PBE0-D3(BJ) on r2SCAN+rVV10 geometries run on hydrogenated amorphous silicon carbide (SiC:H) with 42% H (modelled as Si40C44H60), reaction Si-CH3 + CH3OH → Si-OCH3 + CH4 of one molecule with one Si-CH3 bond, at one 1.89 Å bond picked as typical, with the attacked Si bonded to 4 C, and the leaving C to 3 H and 1 Si at angles of 111°, 111° and 112° to the bond (remark: not checked against measurements; the glass is a bond-switching model) finished: pre-reaction complex (PRC) formation energy from the free gas molecule and the empty glass host = 0.44 eV
rev-vdW-DF2 on r2SCAN+rVV10 geometries run on a-GeS2, reaction Ge-S + HBr → Ge-Br + H-S of one molecule with one Ge-S bond, one bond chosen as representative, 2.22 Å long, coordination 4 S at the attacked Ge and 2 Ge at the leaving S, angle at that S 106° (remark: not checked against measurements; a learned potential made the glass) finished: pre-reaction complex (PRC) formation energy from the free gas molecule and the empty glass host = -0.34 eV
r2SCAN+rVV10 run on silicon-rich amorphous SiN:H containing 13 at.% hydrogen (modeled as Si52N56H16), reaction Si-H + H2 → Si-H + H2 of one molecule with one Si-H bond, at one 1.49 Å bond picked for a low transition state, with the attacked Si bonded to 1 H, 2 N and 1 Si, and the leaving H to 1 Si (remark: not checked against measurements; the glass is a bond-switching model) finished: pre-reaction complex (PRC) formation energy from the free gas molecule and the empty glass host = -0.10 eV
PBE0-D3(BJ) on r2SCAN+rVV10 geometries run on Si40O40N18C10H14 model of amorphous SiOCN with 11 at.% hydrogen, reaction Si-O + HCl → Si-Cl + H-O of one molecule with one Si-O bond, single typical site: bond length 1.62 Å, Si under attack with 3 O and 1 N neighbors, departing O with 2 Si neighbors and a bond angle of 120° (remark: not checked against measurements; the glass is a bond-switching model) finished: pre-reaction complex (PRC) formation energy from the free gas molecule and the empty glass host = -0.22 eV